Computed values

cubic CuPd2Mg (space group Fm-3m) was studied in optB88-vdW (remark: doubtful: it includes the strain energy of another functional's geometry), where its formation energy equals -0.49 eV per atom. Within AM05, tetragonal Ga3ZnBa (space group I-4m2) is found to have a formation energy of -0.41 eV per atom. hexagonal Al3CuIr2Zr3 (space group P-62m) was studied in PBEsol, where its formation energy equals -0.75 eV per atom. triclinic SnGe2S5Te (space group P1) was studied in r2SCAN+D3(BJ), where its formation energy equals -0.32 eV per atom. Within vdW-DF3-opt1, Ti2PtS4Se2 (space group P3m1) is found to have a formation energy of -1.07 eV per atom. Within PET-MAD-S 1.6 (machine-learned potential), IrAgCu6 (space group P4/mmm) is found to have a formation energy of 0.08 eV per atom. Within r2SCAN, orthorhombic AlInO3 (space group Cmc21) (remark: doubtful: it includes the strain energy of another functional's geometry) is found to have a formation energy of -2.49 eV per atom. hexagonal LaN (space group P63/mmc) was studied in PBEsol, where its formation energy equals -1.36 eV per atom. When LaN (Fm-3m) is measured, the formation enthalpy is -301.5 kJ/mol (298 K). Within HSE06, tetragonal SnAu2 (space group P4/nmm) (remark: doubtful: it includes the strain energy of another functional's geometry) is found to have a formation energy of -0.06 eV per atom. Pd5AgSi (space group P4/mmm) was studied in PET-OMat-S (machine-learned potential), where its formation energy equals -0.35 eV per atom. BaSiF6 (space group R-3) was studied in RPA@r2SCAN, where its formation energy equals -3.74 eV per atom. Experiment gives BaSiF6 (R-3m) a formation enthalpy of -2894 kJ/mol (298 K). Within PBEsol, Cu2ZnSiS2Se2 (space group C2) is found to have a formation energy of -0.49 eV per atom. Within HSE06, Au2Cu2SnIn (space group I4mm) is found to have a formation energy of -0.14 eV per atom. Within HSE06+D3(BJ), rhombohedral SiAsH (space group R3m) (remark: doubtful: it includes the strain energy of another functional's geometry) is found to have a formation energy of 0.01 eV per atom. Within MACE-MPA-0 (machine-learned potential), rhombohedral ZnCo4Nb3 (space group R-3m) is found to have a formation energy of -0.10 eV per atom. Within r2SCAN, orthorhombic AgNaS (space group Cmme) is found to have a formation energy of -0.74 eV per atom. orthorhombic AlTa (space group Cmmm) was studied in rSCAN (remark: doubtful: it includes the strain energy of another functional's geometry), where its formation energy equals -0.28 eV per atom. Experiment gives AlTa (phase not stated) a formation enthalpy of -19.2 kcal/mol, or -0.416 eV/atom (298 K). rhombohedral Ta6CSb (space group R-3) was studied in r2SCAN+rVV10, where its formation energy equals -0.12 eV per atom. Within BEEF-vdW, A15 AuNb3 is found to have a formation energy of -0.05 eV per atom. trigonal VW3C2Si2 (space group P3m1) was studied in PBEsol+SOC (remark: doubtful: it includes the strain energy of another functional's geometry), where its formation energy equals -0.13 eV per atom. tetragonal In2PdSc (space group P4/mmm) was studied in PBEsol, where its formation energy equals -0.53 eV per atom. triclinic In2ScKI5Cl (space group P1) was studied in r2SCAN+SOC (remark: doubtful: it includes the strain energy of another functional's geometry), where its formation energy equals -1.33 eV per atom. Within r2SCAN, ZrCdAg2 (space group I-4m2) is found to have a formation energy of -0.03 eV per atom. Cs3H2F (space group Immm) was studied in HSE06, where its formation energy equals -1.02 eV per atom. Within rev-vdW-DF2, monoclinic SnPb5Te6 (space group C2/m) is found to have a formation energy of -0.41 eV per atom. Within MACE-MPA-0 (machine-learned potential), triclinic Rb2AsPS4 (space group P1) is found to have a formation energy of -0.66 eV per atom. Within HSE06, rhombohedral Mg4Te7O (space group R3) (remark: doubtful: it includes the strain energy of another functional's geometry) is found to have a formation energy of -0.78 eV per atom. Within MACE-MPA-0 (machine-learned potential), Ta3Pt (space group Pm-3n) is found to have a formation energy of -0.45 eV per atom. Mo5Si (space group Cmmm) was studied in LDA (remark: doubtful: it includes the strain energy of another functional's geometry), where its formation energy equals -0.07 eV per atom. rhombohedral ordered ZnSe0.75Te0.25 (space group R3m) was studied in LDA, where its formation energy equals -0.60 eV per atom. tetragonal ZnScY2 (space group P4mm) was studied in PET-OMat-S (machine-learned potential), where its formation energy equals -0.16 eV per atom. RbK2P (space group Fm-3m) was studied in PET-MAD-S 1.6 (machine-learned potential), where its formation energy equals -0.31 eV per atom.